Pb₂Sn₄Se₅Te (space group P3m1, trigonal), point defect V_Se⁰ (site 4 of 5), 36-atom cell, from the pure elements
functional: r2SCAN
remark: doubtful: the cells may differ in a second way, such as a distortion that only some of them made, so their differences needn't come from the stated change
defect formation energy: 2.34 eV

CsNaTlBi (space group R3m, rhombohedral), point defect Tlᵢ⁰, 32-atom cell, from the pure elements
functional: PET-OMat-S (machine-learned potential)
defect formation energy: 0.39 eV

CaLa₂Pt₂ (space group P4/mbm, tetragonal), point defect Ptᵢ⁰, 30-atom cell, from the pure elements
functional: HSE06
remark: doubtful: it includes the strain energy of another functional's geometry
defect formation energy: -0.43 eV

CaYPd₅Ge₂ (space group P4/mmm, tetragonal), point defect Y_Ca⁰, 36-atom cell, from the pure elements
functional: PBEsol
defect formation energy: -1.24 eV

La₂Pt₃Al₄Sn (space group P4̄m2, tetragonal), point defect V_Al⁰ (site 3 of 3), 30-atom cell, from the pure elements
functional: r2SCAN
defect formation energy: 1.06 eV

SrMg₄Pd₂ (space group P4₂/mnm, tetragonal), point defect Mg_Pd⁰, 28-atom cell, from the pure elements
functional: PET-MAD-S 1.6 (machine-learned potential)
defect formation energy: 2.02 eV

Mo₇Ni (space group Im3̄m, cubic), point defect V_Mo⁰ (next to 8 Mo), 32-atom cell, Mo-rich
functional: PBEsol
defect formation energy: 2.85 eV

YSc₄AlN₆ (space group C2/m, monoclinic), point defect V_Sc⁰ (site 2 of 2), 36-atom cell, from the pure elements
functional: SevenNet-l3i5+D3(BJ) (machine-learned potential)
defect formation energy: 8.24 eV

Fr2NaInBr6 (space group Fm-3m), neutral Fr interstitial, 30-atom cell, from the pure elements
functional: r2SCAN
defect formation energy: 1.23 eV

ScVF6 (space group Fm-3m), neutral Sc-on-V antisite, 32-atom cell, from the pure elements
functional: TM
remark: doubtful: it includes the strain energy of another functional's geometry
defect formation energy: -4.15 eV

Zr3TiS8, neutral Zr vacancy in a sheet, 36-atom cell, from the pure elements
functional: HSE06
remark: doubtful: it includes the strain energy of another functional's geometry
defect formation energy: 6.95 eV

CuAu₂Te₄ (space group C2/m, monoclinic), point defect V_Cu⁰, 28-atom cell, from the pure elements
functional: PET-OMat-S (machine-learned potential)
defect formation energy: -0.25 eV

Hf2Ta2C3 (space group P-1), neutral Hf interstitial, 35-atom cell, from the pure elements
functional: r2SCAN
defect formation energy: 8.09 eV

K2Mo3As3 (space group P-6m2), neutral H interstitial, 32-atom cell, from the pure elements
functional: r²SCAN+SOC
defect formation energy: -0.59 eV

HfZrSe₂Te₂ (space group P3̄m1, trigonal), point defect V_Zr⁰, 48-atom cell, from the pure elements
functional: PET-OMat-S (machine-learned potential)
remark: doubtful: it includes the strain energy of another functional's geometry
defect formation energy: 4.43 eV

BaAu₃Ga₂ (space group P6/mmm, hexagonal), point defect V_Au⁰, 36-atom cell, from the pure elements
functional: PBEsol
defect formation energy: 0.87 eV